DFT results

When Cr3Si-type Ti3Pt is calculated with r²SCAN (remark: without LO-TO splitting), the highest Γ-point phonon frequency is 308 cm-1.

When MgY3N [Pm-3m] (+3% (001) biaxial strain) is calculated with HSE06, the min. optical phonon freq. at Γ (imag. as negative) is 114.0 cm-1.

When CaGe3S4 [Pm] (+2.4% biaxial strain parallel to (010), zero out-of-plane strain) is calculated with r²SCAN+rVV10, the E_strain is 6.610 meV atom⁻¹ and the mean in-plane normal stress in the tension-positive convention is 1.989 GPa.

When Rb3TeH [Pm-3m] is calculated with PBEsol (remark: without LO-TO splitting), the highest Γ-point phonon frequency is 648 cm-1.

We ran PBEsol on LiNbO3-type ZnGeO3 [R3c] (remark: without LO-TO splitting) and found that its highest Γ-point phonon frequency is 716 cm-1.

We ran PBEsol on Ti2AuB2 [Cmmm] (remark: without LO-TO splitting) and found that its highest Γ-point phonon frequency is 841 cm-1.

We ran SevenNet-l3i5 (machine-learned potential) on TaCu3 [Pm-3m] (cell parameters taken from TaCo3) (remark: without LO-TO splitting) and found that its highest Γ-point phonon frequency is 247 cm-1.

We ran HSE06 on In2AlNP2 [I-4m2] and found that its elastic stiffness c13 is 74.65 GPa, its elastic stiffness c33 is 130.6 GPa, its elastic stiffness c44 is 58.40 GPa, its Poisson's ratio (Voigt–Reuss–Hill average) is 0.292, its Vickers hardness (empirical model) is 6.916 GPa and its longitudinal acoustic velocity (polycrystalline average) is 5.847 km/s.

When MgO2 [Pa-3] (-4.5% biaxial strain in the (001) plane) is calculated with PBEsol, the volume per atom is 8.9 Å3/atom.

We ran r²SCAN on KNaIn2I4 [P2/m] (remark: doubtful) and found that its average electron effective mass is 0.40 m₀.

We ran rVV10 on AsFCl2 [Cm] (external pressure of 1.5 GPa) and found that its volume per atom is 22.5 Å3/atom.

We ran AFQMC on InAl2As2Sb [Imm2] and found that its atomisation energy per atom is 3.494 eV atom⁻¹.

When SrCaO2 [P4/mmm] (external pressure of 8 GPa) is calculated with HSE06, the theoretical E_gap is 4.88 eV.

We ran r²SCAN on InGa2P3 [P3m1] (+1.6% biaxial strain in the (0001) plane) and found that its volume per atom is 22.6 Å3/atom.

We ran r²SCAN on Mg2Ga3AlO8 [R3m] (-0.75% biaxial strain in the (0001) plane) (remark: without LO-TO splitting) and found that its highest Γ-point phonon frequency is 746 cm-1.

We ran r²SCAN on HfSn2 [I4/mmm] and found that its theoretical E_gap is 0.00 eV.

We ran PET-OMAD-S (machine-learned potential) on Cu3Sc3SiSe8 [P-4] (-3.6% biaxial strain parallel to (001), zero out-of-plane strain) (remark: without LO-TO splitting) and found that its highest Γ-point phonon frequency is 423 cm-1.

We ran r²SCAN on CsBrI2 [R-3m] and found that its ΔE_f is -1.09 eV atom⁻¹.

When Na2TiCrS4 [P2/m] is calculated with PBEsol (remark: doubtful; without LO-TO splitting), the highest Γ-point phonon frequency is 368 cm-1.

We ran r²SCAN0 on alpha-Zn2V2O7 [C2/c] (+2% biaxial strain in the (001) plane) and found that its theoretical E_gap is 5.15 eV.

We ran PBEsol on InGa3As2Bi2 [Amm2] (remark: without LO-TO splitting) and found that its highest Γ-point phonon frequency is 215 cm-1.

When Zr2VS2Se4 [P3m1] is calculated with rVV10, the ΔE_f is -1.16 eV atom⁻¹.

When Y2PdAg [P4/mmm] (-1% biaxial strain in the (110) plane) is calculated with PET-OMat-S (machine-learned potential), the min. optical phonon freq. at Γ (imag. as negative) is 75.81 cm-1.

When RbGeH3 [P21/m] is calculated with PBEsol, the ΔE_f is -0.15 eV atom⁻¹.

When copper(I) arsenide [P6_322] is calculated with HSE06, the density of states N(E) averaged over approximately E_F ± 0.2 eV is 0.308 states/eV per atom.

When Ca4TeSeF4 [Cmmm] is calculated with WC, the directionally averaged hole effective mass (harmonic mean) is 0.592 m₀.

When ScPb2TaO6 [Amm2] is calculated with HSE06+BSE, the n(589 nm) with excitonic effects is 2.551. In the lab, ScPb2TaO6 (perovskite) shows a refractive index of 2.443 (single crystal, at 700 nm, prism critical angle).

We ran HISS on BaTiAs2 [P6_3/mmc] and found that its volume per atom is 24.4 Å3/atom.

When MnPt5 [P4/mmm] is calculated with PBEsol+DMFT (remark: not the ground state), the maximum long-time d-shell magnetic moment in the paramagnetic phase is 3.856 μ_B and the max. d-shell μ_inst is 3.972 μ_B.

When InSn2 [Fmmm] is calculated with PBEsol, the volume per atom is 26.1 Å3/atom.

When calcium titanium oxide [R3c] is calculated with HSE06, the theoretical minimum direct energy gap is 4.501 eV. As measured, CaTiO3 (orthorhombic perovskite, Pnma) has a smallest direct gap of 3.5 eV (Gamma-Gamma, approximate).

We ran r²SCAN+D3(BJ)-ATM on YScGa2N4 [P4mm] and found that its min. optical phonon freq. at Γ (imag. as negative) is -241.1 cm-1.